Simulation summary

The (0001) surface of Li2CuP (P63/mmc) was studied in RPBE (remark: on (0001), O next to Li, H to P), where its DFT-RPBE energy of side-by-side H2O dissociation products equals -0.38 eV.